compound, case, functional, remark, result
bare Ru(0001), "ordered monolayer of the phosphonic acid C8H19O3P (R-PO(OH)2 → RPO3* + H2, R = octyl), 3.17 molecules per nm², 1 per cell", optB88-vdW on rev-vdW-DF2 geometries, not checked against measurements, "reaction energy per molecule (from the uncoated surface and the gas, negative if favourable) -2.68 eV"
uncoated TiN(100) substrate, "ordered monolayer of the amine C6H7N (R-NH2 → RNH2*, R = phenyl), Γ = 3.2 molecules nm⁻², 2/cell", optB88-vdW on rev-vdW-DF2 geometries, not checked against measurements, "reaction energy per molecule (from the uncoated surface and the gas, negative if favourable) -1.37 eV"
bare anatase TiO2(101), "ordered monolayer of the sulfonic acid C18H38O3S (R-SO3H → RSO3* + H*, R = octadecyl, H* on a surface anion), 3.45 molecules per nm², 2 per cell", optB88-vdW on rev-vdW-DF2 geometries, not checked against measurements, "reaction energy per molecule (from the uncoated surface and the gas, negative if favourable) -3.95 eV"
clean Cu(100), "ordered monolayer of the phosphonic acid C12H27O3P (R-PO(OH)2 → RPO3* + H2, R = dodecyl), Γ = 5.26 molecules nm⁻², 2/cell", BEEF-vdW on rev-vdW-DF2 geometries, not checked against measurements, "reaction energy per molecule (from the uncoated surface and the gas, negative if favourable) -0.34 eV; work function of the uncoated surface 4.73 eV"
clean W(110), "ordered monolayer of the alcohol C8H18O (R-OH → RO* + ½ H2, R = octyl), Γ = 4.72 molecules nm⁻², 1/cell", BEEF-vdW on rev-vdW-DF2 geometries, not checked against measurements, "reaction energy per molecule (from the uncoated surface and the gas, negative if favourable) -1.70 eV; work function of the uncoated surface 5.07 eV"
clean monoclinic HfO2(-111), "ordered monolayer of the thiol C12H26S (R-SH → RS* + H*, R = dodecyl, H* on a surface anion), Γ = 4.58 molecules nm⁻², 2/cell", rev-vdW-DF2, "not checked against measurements; protons moved, so the layer isn't quite the equation's product", "reaction energy per molecule (from the uncoated surface and the gas, negative if favourable) -2.07 eV; reaction energy per area (from the uncoated surface and the gas, negative if favourable) -9.5 eV/nm²"
bare Cu2O(111), "ordered monolayer of the carboxylic acid C5H10O2 (R-COOH → RCOO* + H*, R = butyl, H* on a surface anion), 4.84 molecules per nm², 3 per cell", optB88-vdW on rev-vdW-DF2 geometries, "not checked against measurements; a non-stoichiometric surface may be more stable; not every molecule is bonded to the surface; protons moved, so the layer isn't quite the equation's product; includes a rearrangement of the surface", "reaction energy per molecule (from the uncoated surface and the gas, negative if favourable) -1.79 eV"
clean monoclinic WO3(001), "ordered monolayer of the phosphonic acid C6H7O3P (R-PO(OH)2 → RPO3H* + H*, R = phenyl, H* on a surface anion), Γ = 3.69 molecules nm⁻², 2/cell", BEEF-vdW on rev-vdW-DF2 geometries, "not checked against measurements; protons moved, so the layer isn't quite the equation's product", "reaction energy per molecule (from the uncoated surface and the gas, negative if favourable) -1.53 eV"
clean Co(0001), "ordered monolayer of the alkyne C6H10 (R-C≡CH → RCC* + ½ H2, R = butyl), Γ = 3.81 molecules nm⁻², 1/cell", rev-vdW-DF2, not checked against measurements, "reaction energy per molecule (from the uncoated surface and the gas, negative if favourable) -2.32 eV; reaction energy per area (from the uncoated surface and the gas, negative if favourable) -8.8 eV/nm²; work function of the uncoated surface 5.23 eV"
bare (0001) surface of α-Al2O3, "ordered monolayer of the alcohol C10H5F17O (R-OH → RO* + H*, R = 1H,1H,2H,2H-perfluorodecyl, H* on a surface anion), Γ = 2.04 molecules nm⁻², 2/cell", BEEF-vdW on rev-vdW-DF2 geometries, "not checked against measurements; a surface atom has sunk, which raises the work function, and another form may be as low", "reaction energy per molecule (from the uncoated surface and the gas, negative if favourable) -2.78 eV"
clean Mo(110), "ordered monolayer of the amine C8H19N (R-NH2 → RNH2*, R = octyl), Γ = 4.77 molecules nm⁻², 1/cell", r2SCAN+rVV10 on rev-vdW-DF2 geometries, not checked against measurements, "reaction energy per molecule (from the uncoated surface and the gas, negative if favourable) -1.66 eV; work function of the uncoated surface 4.76 eV"
β-Si3N4(0001) with 6.0 OH and 6.0 NH per nm², "ordered monolayer of the silanetriol C11H26O4Si (O-H* + R-Si(OH)3 → O-Si(OH)2R* + H2O, R = 11-hydroxyundecyl), 2 molecules per nm², 1 per cell", r2SCAN+rVV10 on rev-vdW-DF2 geometries, not checked against measurements; the silanes aren't cross-linked, "reaction energy per molecule (from the uncoated surface and the gas, negative if favourable) -1.57 eV"
clean Au(111), "ordered monolayer of the phosphonic acid C12H27O3P (R-PO(OH)2 → RPO3* + H2, R = dodecyl), Γ = 3.92 molecules nm⁻², 2/cell", rev-vdW-DF2, not checked against measurements; without the herringbone reconstruction, "reaction energy per molecule (from the uncoated surface and the gas, negative if favourable) 0.30 eV; reaction energy per area (from the uncoated surface and the gas, negative if favourable) 1.2 eV/nm²; work function of the uncoated surface 5.49 eV"